Simulation summary

When SnSiC2 in P-4m2 is calculated with PBE, the energy of mixing from SiC and SnC in the F-43m structure is 110.0 meV/atom.